DFT results

Task: estimate the DFT (r2SCAN) result for the radium lead tungsten oxide RaPbW2O8 in I-4.
Answer: net magnetic moment 0.00 μB per atom

Q: What does DFT (r2SCAN) give for SrSi6N8 in Imm2?
A: The density is 3.47 g/cm³, the energy above competing phases is -4 meV/atom and the cohesive energy is 5.84 eV/atom.

Task: estimate the r2SCAN+rVV10 result for Y5C2I8 in C2/m.
Answer: volume 31.7 Å³ per atom

Task: estimate the DFT (r2SCAN) result for NiSi2P3 in Cc.
Answer: formation energy -0.30 eV per atom

Q: What does hybrid DFT (HSE06) give for Ag2TeBr6 in C2/m?
A: The computed band gap is 2.68 eV.

Q: What does Boltzmann equation in r2SCAN give for the lithium yttrium cobalt oxide Li3Y2Co9O18 in C2/m?
A: The share of the lattice thermal conductivity that is tunnelling between modes at 300 K by the Boltzmann equation in r2SCAN is 2 %, the mean lattice thermal conductivity at 300 K by the Boltzmann equation in r2SCAN is 23.46 W/(m K), the ratio of the lattice thermal conductivity in r2SCAN at 300 K in the best direction to that in the worst is 4.1, the lattice thermal conductivity in r2SCAN at 300 K in the worst direction is 8.17 W/(m K) and the mean width of the phonons, as a share of their frequency, in r2SCAN at 300 K is 0.8 %.

Task: estimate the r2SCAN+rVV10 result for the mercury tantalum sulfide HgTaS2 in Pmc21 (wavelength: 1200, thickness: 10).
Answer: redness a* 4, yellowness b* -8, chroma C* 9, share of sunlight that a flat surface absorbs 61 %, transmittance of daylight through a film 10 nm thick 70 % and width of the hyperbolic range of photon energy 0.68 eV

Task: estimate the DFT (r2SCAN) result for Ca2TlN in R-3m.
Answer: resistivity at 300 K 144.9 μΩ cm

Task: estimate the the learned potential PET-MAD, at its own relaxed structure and not DFT's result for the rhodium palladium lead antimonide RhPdPbSb in P3m1.
Answer: volume in a learned potential, at its own relaxed structure 20.61 Å³ per atom, formation energy in a learned potential, at its own relaxed structures -0.354 eV per atom and energy above rivals in a learned potential, at its own relaxed structures 47 meV per atom

Q: What does HSE06+D3 give for GaSeI in Pmn21?
A: The volume is 29.4 Å³ per atom.

Q: What does r2SCAN, averaged at 300 K give for Y2Se3Br in Immm?
A: The mean hole mass is 0.50 mₑ.

Q: What does r2SCAN+rVV10 give for ordered LiBa0.5Ca0.5Bi in P-3m1?
A: The density is 5.82 g/cm³, the energy above competing phases is -6 meV/atom and the cohesive energy is 3.14 eV/atom.